r²SCAN on HSE06 geometries run on 4H-SiC [P63mc, no. 186], N_C-F_C complex, 4H polytype, charge -1, spin 1/2, on the hexagonal site of C and the quasi-cubic site of C, about C1 symmetry, nucleus: C with 4 Si at 1.85 to 1.88 Å, 1.88 Å from the atom with the most spin (remark: in a test radical the isotropic part was over 25% off the all-electron value) finished: ¹³C Fermi contact term a = 35.8 MHz, dipolar ¹³C hyperfine coupling constant T (A∥ = a_iso + 2T) = 3.95 MHz